Al(C2H5)Br2* on Al-terminated Al3Ta(110)
functional: RPBE//rev-vdW-DF2
remark: the same calculation in rev-vdW-DF2 missed its lab check
adsorption energy (negative if bound): -1.17 eV
formation energy (against Al(s), HBr(g), CH4(g) and H2(g)): -1.67 eV

SiF3I/RuSi(110) (CsCl-type, Ru/Si-terminated)
functional: optB88-vdW//rev-vdW-DF2
remark: the same calculation in rev-vdW-DF2 missed its lab check
adsorption energy (negative if bound): -0.56 eV
formation energy (against HF(g), SiH4(g), HI(g) and H2(g)): -5.16 eV

CF adsorbed on the clean RuAl(110) surface, coverage 1.00 per nm², intact
functional: rev-vdW-DF2
remark: the same calculation in r2SCAN+rVV10 missed its lab check; at best metastable, as a reacted form is lower in r2SCAN+rVV10
adsorption energy (negative if bound): -5.23 eV

EtOH adsorbed on bare β-Si3N4(0001), coverage 0.67 per nm², intact
functional: rev-vdW-DF2//r²SCAN+rVV10
remark: not checked against measurements; the surface is metastable, as it has a lower form; at best metastable, as a reacted form is lower in r2SCAN+rVV10
adsorption energy (negative if bound): -0.39 eV

InCp adsorbed on hydroxylated wurtzite ZnO(0001), with 5.6 bridging OH per nm², coverage 0.92 per nm², intact
functional: rev-vdW-DF2//r²SCAN+rVV10
remark: not checked against measurements; partly dissociated, with a bond stretched by over 18%; the slab has an unscreened polarization field; a bond of the surface opens
adsorption energy (negative if bound): -1.14 eV

HfCp(NMe2)3 adsorbed on amorphous SiO2 with 2.1 OSiMe3 and 2.1 OH per nm², coverage 0.69 per nm², intact
functional: RPBE-D3//r²SCAN+rVV10
remark: not checked against measurements; one small patch, and a learned potential made the glass; the surface is metastable, as it has a lower form
adsorption energy (negative if bound): -0.82 eV

HfCl4(ads) on freestanding ML-MoS2, coverage 0.72 per nm², intact
functional: r²SCAN+rVV10
remark: not checked against measurements
adsorption energy (negative if bound): -0.44 eV

HF on (010)-oriented NiSi with a mixed Ni/Si terminating layer (crystal axes chosen so that b < a < c)
functional: rev-vdW-DF2
remark: this method missed its lab check
adsorption energy (negative if bound): -0.21 eV

atomic S adsorbed on bare anatase TiO2(101), coverage 0.86 per nm²
functional: r²SCAN+rVV10
remark: not checked against measurements
adsorption energy (negative if bound): -1.88 eV

atomic H adsorbed on Si(111), with one Cl on each top Si atom, coverage 0.87 per nm²
functional: HSE06-D3//r²SCAN+rVV10
remark: not checked against measurements; at best metastable, as a reacted form is lower in r2SCAN+rVV10; a bond of the surface opens
adsorption energy (negative if bound): -0.45 eV
adsorption energy (against half a free H2 molecule): 1.81 eV

SiBrCl3 adsorbed on Si-terminated C49-TiSi2(021) (axes a < c < b)
functional: r²SCAN+rVV10//rev-vdW-DF2
remark: the same calculation in rev-vdW-DF2 missed its lab check
adsorption energy (negative if bound): -0.39 eV
formation energy (against HCl(g), SiH4(g), HBr(g) and H2(g)): -3.66 eV

SiMe3(OH) adsorbed on Ru(0001), with a full layer of H in fcc hollows, coverage 0.99 per nm², intact
functional: rev-vdW-DF2
remark: not checked against measurements
adsorption energy (negative if bound): -0.37 eV

SiH(CH3)3 adsorbate on Co(0001)
functional: optB88-vdW//rev-vdW-DF2
remark: the same calculation in rev-vdW-DF2 missed its lab check; some starts fell apart, so it may be short-lived
adsorption energy (negative if bound): -0.50 eV
formation energy (against CH4(g), SiH4(g) and H2(g)): 0.17 eV

BH2OCH(CH2N(CH3)2)(CH3) on a (111)-oriented Ni surface
functional: r²SCAN+rVV10//rev-vdW-DF2
remark: the same calculation in rev-vdW-DF2 missed its lab check
adsorption energy (negative if bound): -2.09 eV
formation energy (against BH3(g), H2O(g), CH4(g), NH3(g) and H2(g)): 1.08 eV

adsorbed H2S on 4H-SiC(000-1):H with every surface C site bearing one H, coverage 1.02 per nm², intact
functional: rev-vdW-DF2//r²SCAN+rVV10
remark: not checked against measurements
adsorption energy (negative if bound): -0.15 eV

CuCl adsorbed on Al-terminated θ-CuAl2(001) precovered with 15.7 Al per nm², 1.46 nm² cell
functional: RPBE//rev-vdW-DF2
remark: the same calculation in rev-vdW-DF2 missed its lab check on clean surfaces; the surface itself rearranges; an adsorbed state may be short-lived; it may split as it lands
adsorption energy (negative if bound): -2.78 eV

adsorbed CH3C(CH2)CH3 on Al/Sc-terminated Al3Sc(111)
functional: r²SCAN+rVV10//rev-vdW-DF2
remark: the same calculation in rev-vdW-DF2 missed its lab check
adsorption energy (negative if bound): -0.67 eV
formation energy (against CH4(g) and H2(g)): 3.03 eV

surface-bound HI on IrSi (011) in the b < a < c axis setting, Si-terminated
functional: RPBE//rev-vdW-DF2
remark: the same calculation in rev-vdW-DF2 missed its lab check; some starts fell apart, so it may be short-lived
adsorption energy (negative if bound): 0.12 eV

EtSH adsorbed on amorphous InGaZnO4 with 6.9 OH per nm², coverage 0.86 per nm², intact
functional: r²SCAN+rVV10
remark: not checked against measurements; one small patch, and a learned potential made the glass; the surface is metastable, as it has a lower form
adsorption energy (negative if bound): -0.82 eV

MoO2Cl2 adsorbed on aminated monoclinic HfO2(001), with 3.8 bridging NH2 and 3.8 bridging OH per nm², coverage 0.95 per nm², intact
functional: RPA+rSE@PBEsol//r²SCAN+rVV10
remark: not checked against measurements; the surface is metastable, as it has a lower form
adsorption energy (negative if bound): -2.05 eV

EtOH adsorbed on TiN(111), with a full layer of O in the places of the next N, and H on one O in three, coverage 1.08 per nm², intact
functional: rev-vdW-DF2
remark: not checked against measurements; an idealized termination
adsorption energy (negative if bound): -0.74 eV

SiH3(NEt2) adsorbed on bare α-Al2O3(0001), coverage 0.73 per nm², intact
functional: ωB97M-V//r²SCAN+rVV10
remark: not checked against measurements; partly dissociated, with a bond stretched by over 18%; at best metastable, as a reacted form is lower in r2SCAN+rVV10
adsorption energy (negative if bound): -2.41 eV

CH3NCH2 adsorbed on the Si-terminated TiSi(210) surface (b < c < a)
functional: rev-vdW-DF2
remark: this method missed its lab check
adsorption energy (negative if bound): -1.72 eV
formation energy (against CH4(g), NH3(g) and H2(g)): 1.38 eV

CH3NCCH2 adsorbed on Sc/Si-terminated ScSi(010) (axes c < a < b)
functional: RPBE//rev-vdW-DF2
remark: the same calculation in rev-vdW-DF2 missed its lab check
adsorption energy (negative if bound): -1.61 eV
formation energy (against CH4(g), NH3(g) and H2(g)): 3.76 eV